Relaxed structures from a DFT study of IrF6 adsorbed on Ir(111) precovered with 21.3 B per nm²

They can include metastable forms and reference structures, such as a clean host or a free molecule. Learned potentials proposed many of the starting structures, and made any amorphous part.

A slab (B22F6Ir97, net moment 0.1 μB), relaxed in rev-vdW-DF2 with the first 64 atoms held:
125
Lattice="10.9144 0 0 -5.4572 9.4522 0 0 0 30" pbc="T T F"
Ir 1.364 0.788 6
Ir 4.093 0.788 6
Ir 6.822 0.788 6
Ir 9.55 0.788 6
Ir 0 3.151 6
Ir 2.729 3.151 6
Ir 5.457 3.151 6
Ir 8.186 3.151 6
Ir -1.364 5.514 6
Ir 1.364 5.514 6
Ir 4.093 5.514 6
Ir 6.822 5.514 6
Ir -2.729 7.877 6
Ir 0 7.877 6
Ir 2.729 7.877 6
Ir 5.457 7.877 6
Ir 0 0 8.228
Ir 2.729 0 8.228
Ir 5.457 0 8.228
Ir 8.186 0 8.228
Ir -1.364 2.363 8.228
Ir 1.364 2.363 8.228
Ir 4.093 2.363 8.228
Ir 6.822 2.363 8.228
Ir -2.729 4.726 8.228
Ir 0 4.726 8.228
Ir 2.729 4.726 8.228
Ir 5.457 4.726 8.228
Ir -4.093 7.089 8.228
Ir -1.364 7.089 8.228
Ir 1.364 7.089 8.228
Ir 4.093 7.089 8.228
Ir 0 1.575 10.456
Ir 2.729 1.575 10.456
Ir 5.457 1.575 10.456
Ir 8.186 1.575 10.456
Ir -1.364 3.938 10.456
Ir 1.364 3.938 10.456
Ir 4.093 3.938 10.456
Ir 6.822 3.938 10.456
Ir -2.729 6.301 10.456
Ir 0 6.301 10.456
Ir 2.729 6.301 10.456
Ir 5.457 6.301 10.456
Ir -4.093 8.665 10.456
Ir -1.364 8.665 10.456
Ir 1.364 8.665 10.456
Ir 4.093 8.665 10.456
Ir 1.364 0.788 12.684
Ir 4.093 0.788 12.684
Ir 6.822 0.788 12.684
Ir 9.55 0.788 12.684
Ir 0 3.151 12.684
Ir 2.729 3.151 12.684
Ir 5.457 3.151 12.684
Ir 8.186 3.151 12.684
Ir -1.364 5.514 12.684
Ir 1.364 5.514 12.684
Ir 4.093 5.514 12.684
Ir 6.822 5.514 12.684
Ir -2.729 7.877 12.684
Ir 0 7.877 12.684
Ir 2.729 7.877 12.684
Ir 5.457 7.877 12.684
Ir 0.015 0.015 14.918
Ir -1.346 2.379 14.927
Ir 1.364 2.38 14.891
Ir 4.096 2.382 14.877
Ir 6.81 2.375 14.936
Ir -2.717 4.732 14.914
Ir 0.013 4.731 14.874
Ir 2.734 4.729 14.908
Ir 5.461 4.735 14.869
Ir -1.384 7.079 14.863
Ir 1.357 7.096 14.879
Ir 4.095 7.097 14.907
Ir -2.735 9.437 14.9
Ir 0.007 9.447 14.901
Ir 2.752 9.443 14.928
Ir -4.082 7.096 14.957
B 8.394 3.474 16.554
Ir 5.431 6.207 17.04
Ir 5.388 1.49 17.09
Ir 2.779 1.559 17.127
Ir -0.031 6.261 17.083
Ir 0.07 1.64 17.168
Ir 4.131 3.857 17.219
Ir -2.721 6.096 17.189
Ir 2.767 6.304 17.235
Ir -1.431 8.576 17.151
Ir 1.354 8.634 17.196
Ir 4.158 8.596 17.19
Ir 8.231 1.459 17.323
Ir 1.434 3.914 17.252
Ir -4.09 8.227 17.988
Ir 6.733 3.65 18.097
Ir -1.345 3.714 18.405
B 1.466 0.746 18.531
B 10.718 0.181 18.708
B 1.213 6.824 18.717
B 3.027 0.061 18.794
B 6.596 1.721 18.793
B 0.335 4.935 18.784
B 9.775 1.759 18.921
B 2.873 3.661 18.937
B 3.687 5.224 18.891
B 6.71 6.361 18.904
B 1.995 5.242 18.986
B 5.293 5.305 18.974
B -1.297 5.819 19.013
B -0.61 7.316 19.038
B 9.053 0.187 19.08
B -2.859 5.117 19.12
B 7.444 0.094 19.238
B 0.709 8.384 19.331
B -0.889 9.071 19.257
B 5.918 0.575 19.941
B 6.592 4.907 19.94
F 3.004 2.854 20.038
F 6.419 4.426 21.232
F 5.798 0.961 21.294
Ir 4.761 2.879 21.72
F 3.827 4.482 22.08
F 3.438 1.644 22.249
F 5.981 2.778 23.143

A slab (B22F6Ir97), relaxed in rev-vdW-DF2 with the first 64 atoms held:
125
Lattice="10.9144 0 0 -5.4572 9.4522 0 0 0 30" pbc="T T F"
Ir 1.364 0.788 6
Ir 4.093 0.788 6
Ir 6.822 0.788 6
Ir 9.55 0.788 6
Ir 0 3.151 6
Ir 2.729 3.151 6
Ir 5.457 3.151 6
Ir 8.186 3.151 6
Ir -1.364 5.514 6
Ir 1.364 5.514 6
Ir 4.093 5.514 6
Ir 6.822 5.514 6
Ir -2.729 7.877 6
Ir 0 7.877 6
Ir 2.729 7.877 6
Ir 5.457 7.877 6
Ir 0 0 8.228
Ir 2.729 0 8.228
Ir 5.457 0 8.228
Ir 8.186 0 8.228
Ir -1.364 2.363 8.228
Ir 1.364 2.363 8.228
Ir 4.093 2.363 8.228
Ir 6.822 2.363 8.228
Ir -2.729 4.726 8.228
Ir 0 4.726 8.228
Ir 2.729 4.726 8.228
Ir 5.457 4.726 8.228
Ir -4.093 7.089 8.228
Ir -1.364 7.089 8.228
Ir 1.364 7.089 8.228
Ir 4.093 7.089 8.228
Ir 0 1.575 10.456
Ir 2.729 1.575 10.456
Ir 5.457 1.575 10.456
Ir 8.186 1.575 10.456
Ir -1.364 3.938 10.456
Ir 1.364 3.938 10.456
Ir 4.093 3.938 10.456
Ir 6.822 3.938 10.456
Ir -2.729 6.301 10.456
Ir 0 6.301 10.456
Ir 2.729 6.301 10.456
Ir 5.457 6.301 10.456
Ir -4.093 8.665 10.456
Ir -1.364 8.665 10.456
Ir 1.364 8.665 10.456
Ir 4.093 8.665 10.456
Ir 1.364 0.788 12.684
Ir 4.093 0.788 12.684
Ir 6.822 0.788 12.684
Ir 9.55 0.788 12.684
Ir 0 3.151 12.684
Ir 2.729 3.151 12.684
Ir 5.457 3.151 12.684
Ir 8.186 3.151 12.684
Ir -1.364 5.514 12.684
Ir 1.364 5.514 12.684
Ir 4.093 5.514 12.684
Ir 6.822 5.514 12.684
Ir -2.729 7.877 12.684
Ir 0 7.877 12.684
Ir 2.729 7.877 12.684
Ir 5.457 7.877 12.684
Ir -2.743 4.789 14.833
Ir 2.725 0.001 14.912
Ir 5.468 0 14.88
Ir -1.312 2.336 14.92
Ir 1.371 2.33 14.901
Ir 6.806 2.346 14.912
Ir 4.101 2.352 14.943
Ir 0.015 4.727 14.878
Ir 2.729 4.707 14.899
Ir 5.44 4.745 14.915
Ir -1.345 7.108 14.883
Ir 1.366 7.084 14.895
Ir 6.803 7.08 14.851
Ir 2.74 9.417 14.946
Ir 5.456 9.425 14.928
Ir 4.074 7.067 14.964
B 8.177 3.221 16.243
Ir -2.674 6.28 17.011
Ir 1.35 3.86 17.07
Ir -0.029 6.304 17.134
Ir -1.374 8.649 17.133
Ir 5.479 1.623 17.186
Ir 4.106 3.88 17.202
Ir 5.405 6.252 17.218
Ir -4.086 8.637 17.178
Ir 1.41 8.606 17.176
Ir 4.095 8.64 17.217
Ir -0.011 1.581 17.252
Ir -1.232 3.988 17.437
Ir 2.751 6.204 17.437
Ir 2.732 1.524 17.523
Ir 8.184 1.509 17.603
Ir 6.818 3.971 17.703
B -3.966 6.975 18.443
B 5.48 0.09 18.472
B 2.642 3.259 18.614
B 1.281 6.967 18.67
B 10.697 0.223 18.936
B 6.598 2.253 18.868
B 1.739 4.742 19.006
B -2.934 5.548 19.01
B 8.997 0.012 19.147
B 1.401 0.098 19.132
B 9.701 1.668 19.087
B 3.374 4.761 19.117
B -2.429 9.386 19.089
B 4.883 5.145 19.207
B 0.243 5.329 19.22
B -1.351 5.491 19.25
B 6.368 5.59 19.276
B -0.3 6.982 19.382
B -1.028 8.501 19.368
B 0.849 8.463 19.512
F 6.313 2.114 20.203
F -1.196 2.385 20.274
B 2.328 9.03 20.267
Ir 7.985 1.524 21.606
F 2.668 8.764 21.602
F 7.849 3.403 21.733
F 6.482 1.087 22.669
F 9.44 1.241 22.762

A slab (B22F6Ir97), relaxed in rev-vdW-DF2 with the first 64 atoms held:
125
Lattice="10.9144 0 0 -5.4572 9.4522 0 0 0 30" pbc="T T F"
Ir 1.364 0.788 6
Ir 4.093 0.788 6
Ir 6.822 0.788 6
Ir 9.55 0.788 6
Ir 0 3.151 6
Ir 2.729 3.151 6
Ir 5.457 3.151 6
Ir 8.186 3.151 6
Ir -1.364 5.514 6
Ir 1.364 5.514 6
Ir 4.093 5.514 6
Ir 6.822 5.514 6
Ir -2.729 7.877 6
Ir 0 7.877 6
Ir 2.729 7.877 6
Ir 5.457 7.877 6
Ir 0 0 8.228
Ir 2.729 0 8.228
Ir 5.457 0 8.228
Ir 8.186 0 8.228
Ir -1.364 2.363 8.228
Ir 1.364 2.363 8.228
Ir 4.093 2.363 8.228
Ir 6.822 2.363 8.228
Ir -2.729 4.726 8.228
Ir 0 4.726 8.228
Ir 2.729 4.726 8.228
Ir 5.457 4.726 8.228
Ir -4.093 7.089 8.228
Ir -1.364 7.089 8.228
Ir 1.364 7.089 8.228
Ir 4.093 7.089 8.228
Ir 0 1.575 10.456
Ir 2.729 1.575 10.456
Ir 5.457 1.575 10.456
Ir 8.186 1.575 10.456
Ir -1.364 3.938 10.456
Ir 1.364 3.938 10.456
Ir 4.093 3.938 10.456
Ir 6.822 3.938 10.456
Ir -2.729 6.301 10.456
Ir 0 6.301 10.456
Ir 2.729 6.301 10.456
Ir 5.457 6.301 10.456
Ir -4.093 8.665 10.456
Ir -1.364 8.665 10.456
Ir 1.364 8.665 10.456
Ir 4.093 8.665 10.456
Ir 1.364 0.788 12.684
Ir 4.093 0.788 12.684
Ir 6.822 0.788 12.684
Ir 9.55 0.788 12.684
Ir 0 3.151 12.684
Ir 2.729 3.151 12.684
Ir 5.457 3.151 12.684
Ir 8.186 3.151 12.684
Ir -1.364 5.514 12.684
Ir 1.364 5.514 12.684
Ir 4.093 5.514 12.684
Ir 6.822 5.514 12.684
Ir -2.729 7.877 12.684
Ir 0 7.877 12.684
Ir 2.729 7.877 12.684
Ir 5.457 7.877 12.684
Ir 0.002 0 14.907
Ir 2.722 0.01 14.873
Ir -1.335 2.382 14.899
Ir 1.37 2.383 14.892
Ir 4.086 2.373 14.938
Ir 6.821 2.372 14.922
Ir -2.733 4.739 14.931
Ir 0.007 4.746 14.857
Ir 2.729 4.718 14.933
Ir 5.455 4.743 14.877
Ir -1.38 7.068 14.88
Ir 1.377 7.098 14.894
Ir 6.811 7.057 14.877
Ir 0.008 9.449 14.889
Ir 2.739 9.435 14.922
Ir 4.085 7.085 14.961
B 8.389 3.499 16.543
Ir 5.452 1.448 17.125
Ir 0.072 1.525 17.139
Ir 1.171 3.906 17.149
Ir -0.075 6.272 17.082
Ir -3.995 8.637 17.114
Ir -1.363 8.595 17.061
Ir 8.276 1.462 17.201
Ir 4.396 3.865 17.165
Ir -2.763 6.259 17.186
Ir 5.506 6.363 17.188
Ir 1.387 8.576 17.227
Ir 2.815 6.227 17.275
Ir 4.191 8.603 17.305
Ir 2.793 1.64 17.434
Ir 6.839 3.543 18.206
Ir -1.301 3.76 18.349
B 2.756 3.475 18.421
B 1.284 6.675 18.727
B 1.396 0.432 18.842
B 6.792 1.599 18.811
B 9.704 1.828 18.849
B -2.438 9.364 18.79
B 5.747 0.255 18.925
B 10.66 0.336 18.938
B 3.661 4.925 18.918
B 1.947 4.988 18.895
B 0.214 5.198 18.979
B 5.294 5.154 18.951
B 8.932 0.251 19.062
B -2.778 5.218 19.055
B 6.709 6.326 19.058
B -0.447 6.889 19.24
B -0.993 8.556 19.241
B 0.779 8.173 19.464
B 1.892 9.438 19.516
B 6.632 4.718 19.906
B -1.26 5.453 19.933
F -4.042 7.342 20.034
F 6.582 4.341 21.262
F -1.281 5.278 21.333
Ir -3.252 6.175 21.818
F -2.282 7.766 22.175
F 5.981 6.814 22.397
F -2.82 5.24 23.384

A slab (B22F6Ir97), relaxed in rev-vdW-DF2 with the first 64 atoms held:
125
Lattice="10.9144 0 0 -5.4572 9.4522 0 0 0 30" pbc="T T F"
Ir 1.364 0.788 6
Ir 4.093 0.788 6
Ir 6.822 0.788 6
Ir 9.55 0.788 6
Ir 0 3.151 6
Ir 2.729 3.151 6
Ir 5.457 3.151 6
Ir 8.186 3.151 6
Ir -1.364 5.514 6
Ir 1.364 5.514 6
Ir 4.093 5.514 6
Ir 6.822 5.514 6
Ir -2.729 7.877 6
Ir 0 7.877 6
Ir 2.729 7.877 6
Ir 5.457 7.877 6
Ir 0 0 8.228
Ir 2.729 0 8.228
Ir 5.457 0 8.228
Ir 8.186 0 8.228
Ir -1.364 2.363 8.228
Ir 1.364 2.363 8.228
Ir 4.093 2.363 8.228
Ir 6.822 2.363 8.228
Ir -2.729 4.726 8.228
Ir 0 4.726 8.228
Ir 2.729 4.726 8.228
Ir 5.457 4.726 8.228
Ir -4.093 7.089 8.228
Ir -1.364 7.089 8.228
Ir 1.364 7.089 8.228
Ir 4.093 7.089 8.228
Ir 0 1.575 10.456
Ir 2.729 1.575 10.456
Ir 5.457 1.575 10.456
Ir 8.186 1.575 10.456
Ir -1.364 3.938 10.456
Ir 1.364 3.938 10.456
Ir 4.093 3.938 10.456
Ir 6.822 3.938 10.456
Ir -2.729 6.301 10.456
Ir 0 6.301 10.456
Ir 2.729 6.301 10.456
Ir 5.457 6.301 10.456
Ir -4.093 8.665 10.456
Ir -1.364 8.665 10.456
Ir 1.364 8.665 10.456
Ir 4.093 8.665 10.456
Ir 1.364 0.788 12.684
Ir 4.093 0.788 12.684
Ir 6.822 0.788 12.684
Ir 9.55 0.788 12.684
Ir 0 3.151 12.684
Ir 2.729 3.151 12.684
Ir 5.457 3.151 12.684
Ir 8.186 3.151 12.684
Ir -1.364 5.514 12.684
Ir 1.364 5.514 12.684
Ir 4.093 5.514 12.684
Ir 6.822 5.514 12.684
Ir -2.729 7.877 12.684
Ir 0 7.877 12.684
Ir 2.729 7.877 12.684
Ir 5.457 7.877 12.684
Ir 6.811 7.071 14.85
Ir 2.719 0.003 14.884
Ir 5.477 0.012 14.903
Ir -1.32 2.366 14.914
Ir 1.37 2.362 14.897
Ir 4.095 2.361 14.925
Ir 6.812 2.371 14.927
Ir -2.705 4.742 14.862
Ir 0.031 4.727 14.88
Ir 2.729 4.722 14.927
Ir 5.457 4.727 14.919
Ir -1.333 7.104 14.857
Ir 1.375 7.101 14.9
Ir 2.735 9.45 14.946
Ir 5.456 9.446 14.935
Ir 4.073 7.1 14.954
B 8.727 3.533 16.479
Ir -2.642 6.256 16.996
Ir -0.014 6.287 17.087
Ir 5.425 6.258 17.119
Ir -1.341 8.639 17.054
Ir 0.094 1.524 17.177
Ir 2.764 1.531 17.192
Ir 5.469 1.624 17.235
Ir 1.359 3.878 17.204
Ir 4.074 3.893 17.209
Ir -4.034 8.574 17.229
Ir 1.372 8.667 17.239
Ir 4.129 8.665 17.277
Ir 8.204 1.601 17.365
Ir 6.802 4.016 17.437
Ir 2.78 6.306 17.367
Ir -1.243 3.82 18.299
B 6.902 6.83 18.451
B 1.237 6.733 18.791
B -2.482 9.422 18.797
B 9.713 1.882 18.861
B 2.763 3.534 18.893
B 1.88 5.066 18.948
B 1.348 0.256 19.021
B 5.77 0.369 18.957
B 10.629 0.388 19.014
B 6.769 1.759 19.023
B 3.601 5.08 19.011
B -2.985 5.488 18.997
B 8.92 0.295 19.096
B 0.176 5.276 19.079
B 6.212 5.382 19.087
B -0.471 7.023 19.238
B -0.996 8.684 19.22
B -1.43 5.621 19.474
B 0.715 8.257 19.486
B 1.89 9.43 19.502
F 2.921 2.74 20.023
F 6.782 2.63 20.108
B 4.897 5.094 20.088
F 4.803 1.404 21.295
Ir 4.826 3.299 21.379
F 4.832 5.458 21.467
F 6.307 3.51 22.523
F 3.32 3.566 22.475
